Calculated properties

At the HSEsol level, a (112̄0)-oriented surface of h-WO₃ [P6/mmm, hexagonal] (12.3 Å film) shows an electron affinity of 6.5 eV. Experimentally, WO3 (P21/c) has an electron affinity of 6.4 eV.
At the r2SCAN+rVV10 level, PbBi2Se4 [R-3m] shows a calculated band gap of 0.6 eV. Measurements on PbBi2Se4 (R-3m) find a band gap of 0.32 eV.
At the r2SCAN level, the neutral Se vacancy (13-fold site) in a sheet of HfSrSe₆ (32-atom cell, from the pure elements) (remark: doubtful: it includes the strain energy of another functional's geometry) shows a formation energy of 1.5 eV.
At the PBEsol level, Ti substituting for In (site 1 of 2) in LiCuIn2Se4 [I-4] (12.5% Ti) shows a net spin moment of the cell of 0.926 μB and a largest spin moment on one atom of 0.601 μB.
At the PBEsol level, a (111)-oriented surface of L12 AuPd₃ (6.8 Å film) shows a surface energy of 1.5 J/m².
According to PBEsol, trigonal Si₃Ge₂Sn [P3m1, trigonal] (under +1% of biaxial strain in the (0001) plane (on the ordered crystal's own axes)) has a calculated gap between filled and empty levels of 0.037 eV.
According to MACE-MPA-0+D3(BJ) (machine-learned potential), As incorporated on the Se sublattice (site 2 of 3) in trigonal GaIn₃Se₃S [P3m1, trigonal] (1 in 12) has a substitution energy of 1.4 eV.
According to HSEsol, hexagonal AgLa₃SiS₇ [P6₃, hexagonal] has a calculated widest gap near the Fermi level of 2.901 eV and a calculated gap between filled and empty levels of 2.901 eV.
According to LDA, monoclinic GaIn₃Te₂SeS [Cm, monoclinic] has a calculated band gap of 0.3 eV.
According to HSE06@PBE, InSiGeNbO8 [I-4m2] has a calculated band gap of 5.0 eV.
At the PBE level, C15 V₂Zr shows a density of states within about 0.4 eV of the Fermi level of 1.849 states/eV per atom.
According to PBEsol, orthorhombic Pt₃Cu₂Ca [Cmmm, orthorhombic] has a formation energy of -0.4 eV per atom.
At the PBEsol level, a (100)-oriented surface of orthorhombic SnVO₄ [Cmmm, orthorhombic] (9.7 Å film) shows a work function of 6.7 eV.
At the WC level, a (001)-oriented surface of B27 TiSi (7.5 Å film) shows a density of states within about 0.2 eV of the Fermi level of 1.058 states/eV per atom.
According to PBEsol, a (110)-oriented surface of tetragonal BaO₂ (10.7 Å film) has an electron affinity of 0.9 eV.
At the SCAN level, Cd incorporated on the In sublattice (site 1 of 2) in rhombohedral GaAlIn₂S₆ [R3, rhombohedral] (1 in 6) (remark: doubtful: it includes the strain energy of another functional's geometry) shows a substitution energy of 1.5 eV.